First-principles data

scattering in proportion to the density of states in r²SCAN with spin-orbit coupling gives NaSbTe2 (#166) (temperature: 300, doping: 21) a thermopower at 300 K for electron doping of 10²¹ cm⁻³ in the DOS scattering model of -21 μV/K and a p-type Seebeck coefficient S (p = 10²¹ cm⁻³, T = 300 K, τ⁻¹ ∝ DOS) of 107 μV/K.